DFT results

V6CoPd [Pm-3, no. 200]; r2SCAN; density of states within about 0.4 eV of the Fermi energy 1.189 states/eV per atom
ZrTi3Pt4Pd8 [I4/mmm, no. 139]; HSE06; calculated electronic band gap 0.00 eV
Ba2CuSi3 [Fmmm, no. 69]; r2SCAN+rVV10; E_f -0.52 eV per atom
Ba2AuP [R3m], Si substituting for P, 1 in 7; r2SCAN; calculated largest energy gap near the Fermi level 0.474 eV; calculated electronic gap between occupied and empty levels 0.474 eV
Sr2SnO4 [Pbam], neutral Sr interstitial, 28-atom cell, from the pure elements; vdW-DF3-opt2 (remark: doubtful: it includes the strain energy of another functional's geometry); formation enthalpy 2.97 eV
(100)-oriented GaAl2AsSb2 surface [I-4m2, no. 119], 10.6 Å thick film; TASK; electron affinity (EA) 3.82 eV
(110)-oriented RbAlO2 surface [I-42d, no. 122], 11.9 Å thick film; HSE06; mean distance to the closest neighbouring atom 2.006 angstrom; separation of the film's two opposite outermost atomic planes 10.99 angstrom; minimum atomic pair distance r_min 1.661 angstrom
MgSb2F8 [C2/m, no. 12], two-dimensional structure, 1 monolayer; rVV10; cleaving energy 0.51 J m⁻²
(010)-oriented Y2Rh2Zn surface [Immm, no. 71], 5.8 Å thick film; LDA (remark: doubtful: it includes the strain energy of another functional's geometry); surface energy 1.84 J m⁻²
(010)-oriented Cd2HgO3 surface [Imm2, no. 44], 16.2 Å thick film; r2SCAN; calculated minimum direct band gap 0.147 eV
BaNi2Sn2O7 [I4/mmm, no. 139], neutral O vacancy defect (6-fold site), 24 atoms per supercell; r2SCAN (remark: not the ground state); density of states within about 0.4 eV of the Fermi energy 0.007 states/eV per atom; total magnetic moment per cell 8.001 Bohr magnetons; maximum site-projected spin moment 1.686 Bohr magnetons
TaNbW2 [Fm-3m, no. 225], neutral antisite W on the Ta sublattice, 32 atoms per supercell; r2SCAN+SOC; density of states within about 0.4 eV of the Fermi energy 0.716 states/eV per atom
VMoNi12Ga2 [I4/mmm, no. 139]; PBEsol+DMFT; largest long-lived d-shell local moment in the paramagnetic state 0.335 Bohr magnetons; max. d-shell μ_inst 1.899 Bohr magnetons; quasiparticle mass enhancement 1.385
Ti2GaC MAX phase [P63/mmc], W substituting for Ga, 1 in 8; optPBE-vdW; density of states within about 0.4 eV of the Fermi energy 0.542 states/eV per atom
MgLa2Y [C2/m, no. 12]; PBEsol; density of states within about 0.4 eV of the Fermi energy 1.203 states/eV per atom
In2Al2SSe3 [Pm]; PBEsol+D3(BJ); average volume per atom 25.0 Å^3/atom
InAl2AsSb2 [Imm2, no. 44]; PET-OMat-S (machine-learned potential); polycrystalline shear modulus in the Voigt-Reuss-Hill approximation 26.87 GPa; aggregate Young's modulus Y (VRH) 68.23 GPa; Poisson's ratio from the Hill-averaged bulk and shear moduli 0.270; empirically estimated Vickers hardness 4.057 GPa; aggregate compressional wave velocity VP 4.339 km s⁻¹; S-wave velocity of the polycrystalline material 2.437 km s⁻¹
Cs2ThCl6 [P-3m1, no. 164], neutral interstitial Cl, 27 atoms per supercell; HSE06; calculated largest energy gap near the Fermi level 5.050 eV; calculated electronic gap between occupied and empty levels 0.721 eV; total magnetic moment per cell 1 Bohr magnetons; maximum site-projected spin moment 0.414 Bohr magnetons
WMo2Al [P42/mmc], Re substituting for W, 1 in 8; PBEsol; ΔE_sub -0.17 eV
Ge3Si2C [I-4m2], neutral Si vacancy, 54-atom cell, from the pure elements; HSE06 (remark: doubtful: it includes the strain energy of another functional's geometry); formation enthalpy 1.49 eV
Y2Cu2P3 [P-1], neutral P-on-Cu antisite (site 2 of 2), 28-atom cell, from the pure elements; AM05 (remark: doubtful: it includes the strain energy of another functional's geometry); formation enthalpy 1.99 eV
Ti2WP2 [P4/mbm, no. 127]; BLYP; density of states within about 0.4 eV of the Fermi energy 0.650 states/eV per atom
InSbSSe2 [P3m1, no. 156], two-dimensional structure, 1 monolayer; r2SCAN+D3(BJ); electron effective mass m* 0.17 m_e
Ti2TaW2N5 [P3m1], C substituting for N (next to 3 Ta and 3 Ti), 1 in 20; r2SCAN+SOC; density of states within about 0.4 eV of the Fermi energy 0.411 states/eV per atom